First-principles data

At the r²SCAN+D3(BJ) level, Pt substituting for Ta (site 1 of 3) in TaSe2 (P-6m2) (1 in 16) (remark: doubtful: the cells may differ in a second way, such as a distortion that only some of them made, so their differences needn't come from the stated change) shows a substitution energy of 1.93 eV.